crystal & case & functional & remark & pair potential V(r) at r = 2.6 Å [eV] & pair potential V(r) at r = 2.8 Å [eV] \\
\hline
two-atom system of uncharged Rb and Sn in free space & zero of energy at infinitely separated atoms, lowest electronic state obtained & scalar-relativistic MP2 & not checked against measurements & -0.110 & -0.844 \\